According to r2SCAN meta-GGA, Sn₂Si [#193] has a net magnetization of 0.00 μ_B/atom. According to r²SCAN+rVV10, Hg₂Zn₃O₅ [#36] has a formation energy of -1.10 eV atom⁻¹.